First-principles data

1. Tl3Sr5 (#69): BEEF-vdW density of states N(E) averaged over approximately EF ± 0.4 eV 1.125 states/eV per atom
2. Mn4CrO8 (C2/m): GGA-PBEsol (remark: not the ground state) density of states N(E) averaged over approximately EF ± 0.4 eV 0.425 states/eV per atom, degree of spin polarisation around EF 4.20 %, max. atomic spin moment ms 3.598 μB
3. UOTe (P4/nmm): OFR2 (remark: doubtful) density of states N(E) averaged over approximately EF ± 0.4 eV 1.140 states/eV per atom, degree of spin polarisation around EF 92.77 %
4. GaPd7As2 (#139), neutral interstitial Pd (Pd_i), periodic cell with 30 atoms: r2SCAN meta-GGA density of states N(E) averaged over approximately EF ± 0.4 eV 0.358 states/eV per atom